DFT results

- LaSb<sub>9</sub>As (P4/nmm, No. 129): r2SCAN+rVV10 ΔH<sub>f</sub> -0.26 eV/atom
- Ta<sub>3</sub>Ti<sub>4</sub>C<sub>4</sub>N<sub>3</sub> (R-3m, No. 166): r2SCAN ΔH<sub>f</sub> -1.27 eV/atom